crystal, space group, system, method, remark, result
trigonal SrSbBiO6, "P312, #149", "uniaxially strained by +3% along [11-20], zero transverse strain", r²SCAN, -, static k value 10.4
tetragonal Cr2LaSi2C, "P4/mmm, #123", +1% uniaxial deformation along [001], SevenNet-0 (machine-learned potential), -, lowest zone-center optical phonon frequency (negative if imaginary) 104.1 1/cm
WV3S8, P-6m2, -, r²SCAN, -, calculated E_gap 0.00 eV
CsRbH2I4, I422, -, MS2, doubtful: it includes the strain energy of another functional's geometry, formation energy -0.89 eV/atom
orthorhombic CoIrRuNb, "Pmmm, #47", -, r²SCAN, -, electron-phonon interaction constant lambda 0.372; 300 K electron mean free path 8.213 nm
Ta3W, P4/mmm, -, r²SCAN, -, bulk modulus B0 230 GPa
cubic PdRu7, "Im-3m, #229", lattice fixed to that of Fe7Pd, PBEsol+DMFT, -, largest screened d-shell local moment in the paramagnetic phase 0.385 μ_B; maximum instantaneous local moment of a d shell 1.603 μ_B; quasiparticle mass enhancement 1/Z 1.379
monoclinic Si4Se5SO2, "C2, #5", -, r²SCAN, -, formation energy -1.06 eV/atom
cubic Hg3PbTe4, "P-43m, #215", -, PET-MAD-S 1.6 (machine-learned potential), -, volume 38.5 Å³/atom
orthorhombic Pd2Nb3Hf3, "Immm, #71", -, SevenNet-l3i5 (machine-learned potential), doubtful: the cell and its end members may not have kept one structure, alloy formation enthalpy from the Cmmm parent compounds Nb3Pd and Hf3Pd -13.68 meV atom⁻¹
trigonal InAl3P3Bi, "P3m1, #156", under 1.5 GPa, GFN1-xTB (tight binding), -, volume 25.3 Å³/atom
trigonal MoTaS3Te, "P3m1, #156", -1% isotropic strain within the (0001) plane, rVV10, -, spin polarisation near the Fermi level -26.02 %; largest atomic spin magnetic moment 0.283 μ_B; total energy per atom referenced to zero strain 2.359 meV atom⁻¹; average in-plane stress (tensile positive) -1.496 GPa